Calculated properties

CoCu3Al8 in C2
functional: MACE-MPA-0 (machine-learned potential)
energy of formation: -0.24 eV per atom

Tl3B2Ta2NbO12 in Amm2
functional: SevenNet-l3i5 (machine-learned potential)
energy of formation: -2.26 eV per atom